DFT results

ordered PdGe0.5Si0.5 (Pmc21, no. 26) / TPSS / V/N 15.4 Å3/atom
SnC (P63mc, no. 186) / MACE-MPA-0 (machine-learned potential) / V/N 16.2 Å3/atom